Computed values

| Formula | Case | Method | Remark | Result |
|---|---|---|---|---|
| (2×1) Si(001) with H termination everywhere else | band of the scissor of GeH2 bonded to two Si (one mode per cell) at the reacting site before the step Cl* + H* → HCl(g) (with both atoms from the first of two neighbouring top atoms that aren't dimerised (SiH-Cl and GeH-H); each site atom also has an outer H), 2.4 nm² cell | DFT (PBEsol) | not checked against measurements; rough, from few k-points | in-plane infrared intensity I$_x$ + I$_y$ per cell 2.8 km/mol |
| α-cristobalite SiO$_2$(101) with a single-silanol density of 4.9 nm⁻² | band of the rock of NH2 bonded to Hf (one mode per cell) at the reacting site after the step O-HfCl3* + NH3 → O-HfCl2(NH2)* + HCl (earlier: HfCl4 binds at O-H and loses Cl as HCl), 1.6 nm² cell | DFT (PBEsol) | not checked against measurements; the product may have lower forms | surface-normal component of the infrared intensity per cell 0.1 km/mol |